Simulation summary

zinc-blende CdTe [F-43m], Ti_i defect, under the most favourable growth conditions for the dopant, Δμ_Ti = -0.69 eV relative to the elemental phase by r²SCAN+rVV10 with HSE06 band edges (remark: a lower state may be missing; not checked against measurements) => E_f(q = +2, E_F = E_VBM) -0.09 eV, E_f(q = +1, E_F = E_VBM) 0.91 eV, formation energy ΔE_f with the Fermi level at the center of the bandgap 1.49 eV
zinc-blende AlP [F-43m], Ag on Al's site, in the growth that favours it most, with chemical potentials relative to the elements of 0 eV for Ag and -1.42 eV for Al by r²SCAN with HSE06 band edges + a polaron self-interaction correction (remark: not checked against measurements) => E_f(q = -1, E_F = E_VBM) 3.14 eV, formation energy ΔE_f with the Fermi level at the center of the bandgap 2.00 eV
cubic perovskite TiSrO3, Ca_Ti defect, dopant-favourable growth limit, (Δμ_Ca, Δμ_Ti) = (-5.31, -8.87) eV with respect to the elements by r²SCAN with HSE06 band edges (remark: not checked against measurements) => E_f(q = 0, E_F = E_VBM) 3.32 eV, E_f(q = -2, E_F = E_VBM) 4.66 eV, formation energy ΔE_f with the Fermi level at the center of the bandgap 1.33 eV
ordered Mg0.5Zn0.5O [Pmc21], Au_Mg defect, ordered alloy, under the most favorable growth conditions for the defect, Δμ_Au = 0 eV and Δμ_Mg = -4.85 eV relative to the elemental phases by r²SCAN with HSE06 band edges (remark: the host itself is unstable; the chemical potentials are unsure; not checked against measurements) => E_f(q = +1, E_F = E_VBM) 1.42 eV, E_f(q = 0, E_F = E_VBM) 2.70 eV, E_f(q = -1, E_F = E_VBM) 4.88 eV, E_f(q = -2, E_F = E_VBM) 9.71 eV, formation energy ΔE_f with the Fermi level at the center of the bandgap 2.70 eV
monoclinic HfO2 [P21/c], Fe on Hf's site, in the growth that favours it most, with chemical potentials relative to the elements of -2.59 eV for Fe and -9.21 eV for Hf by r²SCAN with HSE06 band edges (remark: a lower state may be missing; not checked against measurements) => E_f(q = +4, E_F = E_VBM) 1.41 eV
ordered ZnSe0.25S0.75 [P-43m], C_Zn defect, ordered alloy, under the most favorable growth conditions for the defect, Δμ_C = 0 eV and Δμ_Zn = -1.7 eV relative to the elemental phases by r²SCAN with HSE06 band edges (remark: an unsure finite-size correction; not checked against measurements) => E_f(q = -3, E_F = E_VBM) 12.30 eV
wurtzite CdSe [P63mc], Li_i defect, under the most favourable growth conditions for the dopant, Δμ_Li = -1.41 eV relative to the elemental phase by r²SCAN+rVV10 with HSE06 band edges (remark: a lower state may be missing; not checked against measurements) => E_f(q = +1, E_F = E_VBM) -0.93 eV, formation energy ΔE_f with the Fermi level at the center of the bandgap -0.14 eV
ordered Mg0.75Cd0.25Te [P-43m], Bi_Mg defect, ordered alloy, under the most favorable growth conditions for the defect, Δμ_Bi = 0 eV and Δμ_Mg = -1.61 eV relative to the elemental phases by r²SCAN+rVV10 with HSE06 band edges (remark: an unsure finite-size correction; not checked against measurements) => E_f(q = +3, E_F = E_VBM) 0.28 eV
Si2CN4 [Aea2], La_C defect, Δμ_La = -5.03 eV, Δμ_C = 0 eV, relative to the elemental phases by r²SCAN with HSE06 band edges (remark: the host itself is unstable; the chemical potentials are unsure; not converged with the cell's size; not checked against measurements) => E_f(q = +1, E_F = E_VBM) 3.62 eV, E_f(q = -1, E_F = E_VBM) 8.05 eV, E_f(q = -2, E_F = E_VBM) 12.59 eV
ordered Hf0.5Zr0.5O2 [Cmmm], Rh_Hf defect, using elemental reference phases for the atomic chemical potentials by hybrid DFT (HSE06) (remark: an unsure finite-size correction; a hybrid suits this metal reservoir poorly; not checked against measurements) => E_f(q = -5, E_F = E_VBM) 29.23 eV
B-Nb2O5, K_i defect, using elemental reference phases for the atomic chemical potentials by hybrid DFT (HSE06) (remark: a lower state may be missing; not converged with the cell's size; not checked against measurements) => E_f(q = 0, E_F = E_VBM) 1.74 eV
ordered Mg0.125Zn0.875Se [F-43m], As_Se defect, site 16e of an ordered alloy, 4 Zn neighbours, ⟨d⟩ = 2.47 Å, most favourable growth regime, elemental-referenced chemical potentials of -0.22 eV (As) and -1.48 eV (Se) by r²SCAN with HSE06 band edges (remark: the defect may not keep this charge in a larger cell; not checked against measurements) => E_f(q = +2, E_F = E_VBM) 0.98 eV
zinc-blende ZnS [F-43m], Mn on Zn's site, in the growth that favours it most, with chemical potentials relative to the elements of -2.27 eV for Mn and -1.85 eV for Zn by r²SCAN with HSE06 band edges (remark: the defect may not keep this charge in a larger cell; not checked against measurements) => E_f(q = +2, E_F = E_VBM) 0.23 eV, E_f(q = +1, E_F = E_VBM) 0.20 eV
rock-salt PbSe, Ir_Pb defect, dopant-favourable growth limit, (Δμ_Ir, Δμ_Pb) = (0, -0.71) eV with respect to the elements by r²SCAN+rVV10 with HSE06 band edges (remark: the defect may not keep this charge in a larger cell; not checked against measurements) => E_f(q = +3, E_F = E_VBM) 1.94 eV, E_f(q = +2, E_F = E_VBM) 1.76 eV
tetragonal ZrO2, Er_Zr defect, dopant-favourable growth limit, (Δμ_Er, Δμ_Zr) = (-8.15, -8.96) eV with respect to the elements by r²SCAN with HSE06 band edges (remark: the guest's 4f shell is frozen; not checked against measurements) => E_f(q = +1, E_F = E_VBM) -0.01 eV
ferroelectric NbLiO3, Br_O defect, dopant-favourable growth limit, (Δμ_Br, Δμ_O) = (-1.47, -3.56) eV with respect to the elements by r²SCAN with HSE06 band edges (remark: not checked against measurements) => E_f(q = +4, E_F = E_VBM) -5.29 eV, E_f(q = +3, E_F = E_VBM) -4.07 eV, E_f(q = +2, E_F = E_VBM) -2.34 eV, E_f(q = +1, E_F = E_VBM) -1.14 eV, formation energy ΔE_f with the Fermi level at the center of the bandgap 1.37 eV
BiSbTe3 [P2/m], Re on Sb's site, an ordered alloy, in the growth that favours it most, with chemical potentials relative to the elements of -0.07 eV for Re and 0 eV for Sb by r²SCAN+rVV10 with HSE06 band edges (remark: an unsure finite-size correction; not checked against measurements) => E_f(q = +1, E_F = E_VBM) 1.60 eV, E_f(q = 0, E_F = E_VBM) 2.06 eV, E_f(q = -1, E_F = E_VBM) 2.69 eV, E_f(q = -2, E_F = E_VBM) 3.42 eV, formation energy ΔE_f with the Fermi level at the center of the bandgap 1.90 eV
c-BN, Pt_B defect, dopant-favourable growth limit, (Δμ_Pt, Δμ_B) = (0, -1.6) eV with respect to the elements by r²SCAN with HSE06 band edges (remark: not converged with the cell's size; an unsure finite-size correction; not checked against measurements) => E_f(q = +3, E_F = E_VBM) 8.70 eV, E_f(q = +2, E_F = E_VBM) 8.74 eV, E_f(q = -3, E_F = E_VBM) 26.14 eV
orthorhombic Sb2Se3, Sc_Sb defect, Wyckoff position 4c, coordinated by 5 Se at an average distance of 2.84 Å, most favourable growth conditions, Δμ_Sc = -4.23 eV and Δμ_Sb = 0 eV relative to the elemental phases by r²SCAN+rVV10 with HSE06 band edges (remark: not checked against measurements) => E_f(q = +2, E_F = E_VBM) 0.25 eV, E_f(q = 0, E_F = E_VBM) 0.63 eV, formation energy ΔE_f with the Fermi level at the center of the bandgap 0.63 eV
β-Si3N4 [P63/m], C on Si's site, in the growth that favours it most, with chemical potentials relative to the elements of 0 eV for C and -1.6 eV for Si by r²SCAN with HSE06 band edges + a polaron self-interaction correction (remark: not checked against measurements) => E_f(q = +1, E_F = E_VBM) 3.56 eV
rock-salt MgO, C_O defect, using elemental reference phases for the atomic chemical potentials by hybrid DFT (HSE06) (remark: an unsure finite-size correction; not checked against measurements) => E_f(q = +6, E_F = E_VBM) 1.44 eV
Ga7AlAs8 [F-43m], interstitial Na, an ordered alloy, in the growth that favours it most, with chemical potentials relative to the elements of -0.63 eV for Na by r²SCAN with HSE06 band edges (remark: a lower state may be missing; not checked against measurements) => E_f(q = +1, E_F = E_VBM) 0.49 eV, formation energy ΔE_f with the Fermi level at the center of the bandgap 1.23 eV
alpha-quartz GeO2 [P3121], Pd_Ge defect, dopant-favourable growth limit, (Δμ_Pd, Δμ_Ge) = (-0.08, -3.08) eV with respect to the elements by r²SCAN with HSE06 band edges (remark: not checked against measurements) => E_f(q = +2, E_F = E_VBM) 1.42 eV, E_f(q = +1, E_F = E_VBM) 2.54 eV, E_f(q = 0, E_F = E_VBM) 4.19 eV, E_f(q = -1, E_F = E_VBM) 7.37 eV, E_f(q = -2, E_F = E_VBM) 12.19 eV, formation energy ΔE_f with the Fermi level at the center of the bandgap 4.19 eV
luzonite Ga3AlAs4 [P-43m], H on As's site, an ordered alloy, in the growth that favours it most, with chemical potentials relative to the elements of -0.71 eV for H and -0.9 eV for As by r²SCAN with HSE06 band edges (remark: an unsure finite-size correction; not checked against measurements) => E_f(q = -3, E_F = E_VBM) 7.80 eV, E_f(q = -4, E_F = E_VBM) 9.71 eV
rutile TiO2 [P42/mnm], interstitial N, in the growth that favours it most, with chemical potentials relative to the elements of -1.03 eV for N by r²SCAN with HSE06 band edges (remark: a lower state may be missing; an unsure finite-size correction; not checked against measurements) => E_f(q = +5, E_F = E_VBM) -2.65 eV
zinc-blende GaP, Rh_Ga defect, dopant-favourable growth limit, (Δμ_Rh, Δμ_Ga) = (-1.01, -0.45) eV with respect to the elements by r²SCAN with HSE06 band edges (remark: not checked against measurements) => E_f(q = +2, E_F = E_VBM) 1.52 eV, E_f(q = +1, E_F = E_VBM) 1.60 eV, E_f(q = 0, E_F = E_VBM) 2.13 eV, E_f(q = -1, E_F = E_VBM) 3.41 eV, E_f(q = -2, E_F = E_VBM) 5.07 eV, E_f(q = -3, E_F = E_VBM) 7.56 eV
ordered In0.5Al0.5P [P-4m2], Rh_In defect, dopant-favourable growth limit, (Δμ_Rh, Δμ_In) = (-1.3, -0.3) eV with respect to the elements by r²SCAN with HSE06 band edges (remark: not checked against measurements) => E_f(q = +2, E_F = E_VBM) 1.82 eV, E_f(q = +1, E_F = E_VBM) 1.99 eV, E_f(q = 0, E_F = E_VBM) 2.68 eV, E_f(q = -1, E_F = E_VBM) 3.95 eV, E_f(q = -2, E_F = E_VBM) 5.83 eV, formation energy ΔE_f with the Fermi level at the center of the bandgap 2.68 eV
wurtzite BeO [P63mc], Ca on Be's site, in the growth that favours it most, with chemical potentials relative to the elements of -5.31 eV for Ca and -4.85 eV for Be by r²SCAN with HSE06 band edges (remark: not converged with the cell's size; not checked against measurements) => E_f(q = 0, E_F = E_VBM) 3.85 eV, E_f(q = -1, E_F = E_VBM) 13.19 eV, E_f(q = -2, E_F = E_VBM) 21.95 eV, formation energy ΔE_f with the Fermi level at the center of the bandgap 3.85 eV
ZrSiO4 [I41/amd], N_i defect, under the most favourable growth conditions for the dopant, Δμ_N = -1.03 eV relative to the elemental phase by r²SCAN with HSE06 band edges (remark: a lower state may be missing; the guest may have taken a host atom's site; not checked against measurements) => E_f(q = -3, E_F = E_VBM) 18.06 eV
ordered In0.125Al0.875N [Cm], B_In defect, chemically ordered alloy, elemental reservoirs (Δμ_i = 0 for all species) by hybrid DFT (HSE06) (remark: not checked against measurements) => E_f(q = +1, E_F = E_VBM) -2.03 eV
3R-MoS2 [R3m], Cr_i defect, using elemental reference phases for the atomic chemical potentials by hybrid DFT (HSE06) (remark: a lower state may be missing; a hybrid suits this metal reservoir poorly; not checked against measurements) => E_f(q = +2, E_F = E_VBM) -0.18 eV
ordered Mg0.5Zn0.5Se [P-4m2], Sb_Zn defect, chemically ordered alloy, elemental reservoirs (Δμ_i = 0 for all species) by hybrid DFT (HSE06) (remark: not checked against measurements) => E_f(q = -1, E_F = E_VBM) 5.86 eV